Computed values

We ran PBEsol on r²SCAN+rVV10 geometries on a vacuum-separated HfO2 (010) slab containing 6 cation layers and constructed from the monoclinic structure (space group P21/c) (with 2 NH3 taken up on each face per 26 Å² cell) (remark: not checked against measurements; sensitive to the arrangement of H) and found that its magnitude of the difference between its faces' vacuum levels is 0.01 eV.